Simulation summary

Calculations on a Br-for-S substitution (Br(S)) in InAlS3 [R3c, No. 161] (1 out of 18) with LDA (remark: doubtful: it includes the strain energy of another functional's geometry) yield a substitution energy of 0.91 eV.

Calculations on an As-for-P substitution (As(P)) (site 1 of 4) in InGa3P4 [R3m, No. 160] (1 out of 16) with PBEsol (remark: doubtful) yield a substitution energy of 0.29 eV.

Calculations on an Al-for-Cd substitution (Al(Cd)) in chalcopyrite CdSnSb2 (+0.75% biaxial strain in the (001) plane, 1/8 doping) with PET-MAD-S 1.6+D3(BJ) (machine-learned potential) yield a substitution energy of 0.05 eV.

Calculations on Al substituting for Sn in SnS2 [I41/amd] (1 in 8) with PBE yield a substitution energy of -0.43 eV.

With SevenNet-l3i5 (machine-learned potential), we obtain for a Ge-for-Al substitution (Ge(Al)) (next to 8 Al and 4 Mo) in NbMoAl6 [P4/mmm, No. 123] (1 out of 24) a substitution energy of 0.25 eV.

With r2SCAN, we obtain for a Sb-for-Se substitution (Sb(Se)) in a sheet of In2SeS (1 out of 8) (remark: doubtful: it includes the strain energy of another functional's geometry) a substitution energy of 2.24 eV.

Calculations on an I-for-Se substitution (I(Se)) in CdHgSSe [P3m1, No. 156] (1 out of 9) with LAK (remark: doubtful: it includes the strain energy of another functional's geometry) yield a substitution energy of 0.36 eV.

With PBEsol, we obtain for a Ga-for-Cd substitution (Ga(Cd)) in pseudocubic cadmium indium selenide (1 out of 4) a substitution energy of 0.58 eV.

With RPBE, we obtain for a Ni-for-Si substitution (Ni(Si)) (site 1 of 2) in BaSrSi4 [P-3m1, No. 164] (1 out of 16) (remark: doubtful: it includes the strain energy of another functional's geometry) a substitution energy of -0.92 eV.

With PBE, we obtain for a Ga-for-Ni substitution (Ga(Ni)) in ilmenite nickel titanium oxide [R-3, No. 148] (1 out of 8) a substitution energy of -1.79 eV.

With r2SCAN+rVV10, we obtain for an As-for-Se substitution (As(Se)) in Sn4S5Se2Te [Cm, No. 8] (1 out of 4) (remark: doubtful: it includes the strain energy of another functional's geometry) a substitution energy of 1.51 eV.

Calculations on a Cl-for-N substitution (Cl(N)) in WMoN2 [P63/mmc, No. 194] (1 out of 16) with r2SCAN yield a substitution energy of 5.00 eV.

Calculations on a Cd-for-Al substitution (Cd(Al)) in zinc-blende aluminium phosphide (1 out of 16) with revPBE+D3(BJ) (remark: doubtful) yield a substitution energy of 2.12 eV.

With PBEsol, we obtain for a B-for-N substitution (B(N)) in Zr4C3N [R-3m, No. 166] (1 out of 4) a substitution energy of 3.01 eV.

Calculations on Hf substituting for Ti (site 2 of 2) in WTi3C4 [R-3m] (1 in 12) with rVV10 (remark: doubtful: it includes the strain energy of another functional's geometry) yield a substitution energy of 0.19 eV.

Calculations on a Zn-for-Fe substitution (Zn(Fe)) in LaFeSi [P4/nmm, No. 129] (1 out of 8) with SevenNet-0 (machine-learned potential) yield a substitution energy of 0.64 eV.

Calculations on an As-for-S substitution (As(S)) in Cd2SSe [R-3m, No. 166] (1 out of 7) with PBEsol yield a substitution energy of 1.81 eV.

Calculations on a Mn-for-Co substitution (Mn(Co)) in P2-sodium cobalt oxide [P63/mmc, No. 194] (1 out of 8) with PBE yield a substitution energy of -1.22 eV.

With PET-OMat-S (machine-learned potential), we obtain for an In-for-Ge substitution (In(Ge)) (4-fold site) in Ge2SiN4 [R3m, No. 160] (1 out of 8) a substitution energy of 2.45 eV.

With MACE-MPA-0 (machine-learned potential), we obtain for Se substituting for P (next to 4 Si) in CuSi2P3 [P3m1] (1 in 12) a substitution energy of 0.77 eV.

Calculations on Se substituting for As (site 1 of 4) in Ga5PAs4 [Cm] (1 in 20) with PET-OMat-S (machine-learned potential) yield a substitution energy of -0.23 eV.

With SevenNet-0 (machine-learned potential), we obtain for a Hf-for-Mo substitution (Hf(Mo)) in WMoCuAl5 [P4/mmm, No. 123] (1 out of 4) a substitution energy of 0.13 eV.

With SevenNet-l3i5 (machine-learned potential), we obtain for an As-for-S substitution (As(S)) in Hf2N2S [P63/mmc, No. 194] (1 out of 6) a substitution energy of 2.04 eV.

With PBE+D3(BJ), we obtain for a Si-for-Sb substitution (Si(Sb)) (site 3 of 5) in BiSb5Te6 [P3m1, No. 156] (1 out of 15) (remark: doubtful) a substitution energy of 0.84 eV.

With PBEsol, we obtain for a La-for-Cd substitution (La(Cd)) in CdPt3 [Pm-3m, No. 221] (1 out of 8) (remark: doubtful) a substitution energy of -2.26 eV.

Calculations on Al substituting for Mg in MgZnO2 [P3m1] (under -1.5% of biaxial strain in the (0001) plane, 1 in 9) with LDA (remark: doubtful: it includes the strain energy of another functional's geometry) yield a substitution energy of -0.02 eV.

Calculations on a Zn-for-In substitution (Zn(In)) (site 3 of 4) in In4Se3S [P3m1, No. 156] (1 out of 16) with PBE+D3(BJ) (remark: doubtful) yield a substitution energy of 0.50 eV.

With SCAN, we obtain for a Te-for-As substitution (Te(As)) (site 1 of 2) in Al3As2Sb [P3m1, No. 156] (1 out of 8) (remark: doubtful: it includes the strain energy of another functional's geometry) a substitution energy of 1.24 eV.

Calculations on a Hg-for-Al substitution (Hg(Al)) (site 3 of 6) in GaAl6P7 [Cm, No. 8] (1 out of 18) with AM05 (remark: doubtful: it includes the strain energy of another functional's geometry) yield a substitution energy of 2.24 eV.

Calculations on Sb substituting for As in LiAsF6 [R-3] (1 in 4) with SCAN (remark: doubtful: it includes the strain energy of another functional's geometry) yield a substitution energy of -1.23 eV.

With PBEsol, we obtain for Nb substituting for Zr in Hf3ZrMo2N6 [R3] (1 in 4) a substitution energy of 0.36 eV.

With PBE, we obtain for a Ni-for-Rh substitution (Ni(Rh)) in RhCuAl4 [I422, No. 97] (1 out of 4) (remark: doubtful: it includes the strain energy of another functional's geometry) a substitution energy of 0.77 eV.